First-principles data

MgGa2SiAs4 (space group P2221) | r2SCAN+rVV10 | mass density: 4.46 g/cc | decomposition energy (negative if stable): 34 meV per atom | E_coh: 3.51 eV per atom